First-principles data

[r²SCAN] hexagonal Ti₆BTe₂ [P6̄2m, hexagonal]: average Bader volume of Ti = 12.5 Å³, average Bader volume of B = 16.6 Å³, average Bader volume of Te = 28.9 Å³
[r²SCAN+rVV10] monoclinic Tl₂(SH)Br [P2₁/m, monoclinic]: average Bader volume of Tl = 29.6 Å³, average Bader volume of H = 5.7 Å³, average Bader volume of S = 28.0 Å³, average Bader volume of Br = 36.5 Å³
[r²SCAN] orthorhombic ZrPd₂Ag [Pmmn, orthorhombic]: average Bader volume of Zr = 13.2 Å³, average Bader volume of Pd = 18.4 Å³, average Bader volume of Ag = 17.0 Å³
[r²SCAN] hexagonal ScAuGe [P6̄2m, hexagonal]: average Bader volume of Sc = 11.4 Å³, average Bader volume of Au = 23.3 Å³, average Bader volume of Ge = 20.0 Å³